Computed values

1. Al(C2H5)2Br* dissociation to Al(C2H5)Br* + C2H5* on Al3Ta(110)-Al: optB88-vdW//rev-vdW-DF2 (remark: this method puts whole depositions too far uphill) reaction energy (each species adsorbed separately) 0.22 eV